Computed values

With optB88-vdW, we obtain for the (100) surface of BaRhPtIn2 in P4/nmm (7.0 Å film) a N(E) within ~0.2 eV of EF of 0.505 states/eV per atom.
Calculations on the (100) surface of MgSc2Sn2 in P4/mbm (7.4 Å film) with HSE06 yield a N(E) within ~0.2 eV of EF of 0.444 states/eV per atom.
With HSE06, we obtain for the (110) surface of Y2PtIn in P4/mmm (10.0 Å film) a N(E) within ~0.2 eV of EF of 0.448 states/eV per atom.
Calculations on the (100) surface of BaRhIrSn2 in P4/nmm (6.9 Å film) with vdW-DF-cx yield a N(E) within ~0.2 eV of EF of 0.597 states/eV per atom.
With r2SCAN, we obtain for the (110) surface of IrCoGe2 in P4/mmm (4.1 Å film) a N(E) within ~0.2 eV of EF of 0.545 states/eV per atom, a spin polarization ratio near the Fermi energy of -28.91 % and a largest local spin magnetic moment μ_spin of 1.595 μB.
Calculations on the (110) surface of Ag3Cu7 in Pmmm (6.1 Å film) with HSE06 (remark: doubtful) yield a N(E) within ~0.2 eV of EF of 0.325 states/eV per atom.
With r2SCAN, we obtain for the (110) surface of NiCu4 in I4/m (4.0 Å film) (remark: doubtful) a N(E) within ~0.2 eV of EF of 0.551 states/eV per atom.
Calculations on the (001) surface of Co4GaSe8 in F-43m (10.0 Å film) with HSE06 yield a N(E) within ~0.2 eV of EF of 0.253 states/eV per atom.